DFT results

Calculations on S6SiZn4 (Cc) with r²SCAN (remark: without LO-TO splitting) yield a highest Γ-point phonon frequency of 601 1/cm.

With r²SCAN, we obtain for Th2O(PO4)2 (Cmce) (remark: without LO-TO splitting) a highest Γ-point phonon frequency of 1224 1/cm.

Calculations on LiNbO3-type zinc metastannate with r²SCAN (remark: without LO-TO splitting) yield a highest Γ-point phonon frequency of 700 1/cm.

Calculations on A15 PtTi3 with r²SCAN (remark: without LO-TO splitting) yield a highest Γ-point phonon frequency of 320 1/cm.

Calculations on Ag6F12Ge (R-3) with r²SCAN (remark: without LO-TO splitting) yield a highest Γ-point phonon frequency of 597 1/cm.

Calculations on CrCuHfS4 (Imma) with r²SCAN (remark: without LO-TO splitting) yield a highest Γ-point phonon frequency of 397 1/cm.

With r²SCAN, we obtain for BaCaGe (P4/nmm) (remark: without LO-TO splitting) a highest Γ-point phonon frequency of 212 1/cm.

Calculations on HgMgO2 (R-3m) with r²SCAN (remark: without LO-TO splitting) yield a highest Γ-point phonon frequency of 682 1/cm.

Calculations on hexagonal zinc indium sulfide (P63mc) with r²SCAN+rVV10 (remark: without LO-TO splitting) yield a highest Γ-point phonon frequency of 384 1/cm.

Calculations on GaMoO3 (C2/c) with r²SCAN+U (remark: without LO-TO splitting) yield a highest Γ-point phonon frequency of 797 1/cm.

With r²SCAN+rVV10, we obtain for GaMnSr2Te5 (Cmc21) (remark: without LO-TO splitting) a highest Γ-point phonon frequency of 238 1/cm.

With r²SCAN+rVV10, we obtain for SrMg2As2 (P-3m1) (remark: without LO-TO splitting) a highest Γ-point phonon frequency of 276 1/cm.

Calculations on LuO6V2 (P-1) with r²SCAN+U (remark: without LO-TO splitting) yield a highest Γ-point phonon frequency of 880 1/cm.

With r²SCAN+rVV10, we obtain for GaIrS3 (P21/m) (remark: without LO-TO splitting) a highest Γ-point phonon frequency of 424 1/cm.

Calculations on SeTeZn2 (I-42d) with r²SCAN+rVV10 (remark: without LO-TO splitting) yield a highest Γ-point phonon frequency of 215 1/cm.

With r²SCAN+U, we obtain for CoGaO4Rh (P4122) (remark: without LO-TO splitting) a highest Γ-point phonon frequency of 658 1/cm.

With r²SCAN, we obtain for AgMnS2 (C2/m) (remark: has imaginary modes; without LO-TO splitting) a highest Γ-point phonon frequency of 359 1/cm.

With r²SCAN, we obtain for AgAuF6 (P312) (remark: without LO-TO splitting) a highest Γ-point phonon frequency of 585 1/cm.

Calculations on As2Ba2O8Pd (C2/m) with r²SCAN (remark: without LO-TO splitting) yield a highest Γ-point phonon frequency of 891 1/cm.

With r²SCAN, we obtain for Ga3Ge2O14SbSr3 (P321) (remark: without LO-TO splitting) a highest Γ-point phonon frequency of 834 1/cm.

With r²SCAN+rVV10, we obtain for FrAuSiS3 (C2/m) (remark: without LO-TO splitting) a highest Γ-point phonon frequency of 579 1/cm.

Calculations on LaNiSn (Pnma) with r²SCAN (remark: without LO-TO splitting) yield a highest Γ-point phonon frequency of 185 1/cm.

Calculations on K2Zr3OF12 (R-3m) with r²SCAN (remark: without LO-TO splitting) yield a highest Γ-point phonon frequency of 667 1/cm.

With r²SCAN, we obtain for La6MnSn2S14 (P3) (remark: without LO-TO splitting) a highest Γ-point phonon frequency of 394 1/cm.